Computed values

| Crystal | Method | Remark | Activation barrier from the adsorbed reactant [eV] |
|---|---|---|---|
| the reaction SiClF* → SiCl* + F* on Co/Si-terminated CoSi2(110) | rev-vdW-DF2 | this method missed its lab check | 0.65 |